{"compound": "RhLi7", "space_group": "Fm-3m", "system": "+3.38% shear strain between [001] and [110]", "method": "HSE06 hybrid DFT", "theoretical electronic band gap [eV]": 0.00}
{"compound": "tetragonal MnCs2F5", "space_group": "P4/mmm, #123", "system": "+1.5% biaxial strain in the (001) plane, other dimensions held", "method": "HSE06 hybrid DFT", "remark": "not the ground state", "total magnetic moment per atom [Bohr magnetons per atom]": 0.50}
{"compound": "Pb2Zn2SeTe3", "space_group": "P-4m2", "method": "HSE06 hybrid DFT", "theoretical electronic band gap [eV]": 0.58}
{"compound": "hexagonal NiRu3", "space_group": "P63/mmc, #194", "system": "at 8 GPa", "method": "GGA-PBEsol", "atomic volume [Å3/atom]": 12.3}